Calculated properties

| formula | symmetry | case | functional | remark | result |
|---|---|---|---|---|---|
| tetragonal lanthanum carbide | I4/mmm | DFT-r2SCAN optimised crystal structure | HSE06 + Boltzmann transport with a constant mean free path | the same calculation in r2SCAN missed its lab check | ordinary low-field Hall coefficient RH for B ∥ a at 295 K (negative for electrons) -2.76 ×10⁻¹⁰ m³/C; ordinary Hall resistivity per unit field ρH/B at 295 K for weak B along c (negative for electron-like conduction) -2.83 ×10⁻¹⁰ m³/C; ordinary ⟨RH⟩ (295 K, B → 0, orientation average) -2.79 ×10⁻¹⁰ m³/C |
| amorphous In-Ga-Zn-O (In:Ga:Zn = 2:2:1) | - | O atom (bonded to 1 In and 2 Ga at 1.85 to 2.09 Å), sample 6, generated by quenching, no defect introduced | r2SCAN with semicore states | such values missed their lab check; a learned potential made the glass | NQCC C_Q for ¹⁷O 5.21 MHz |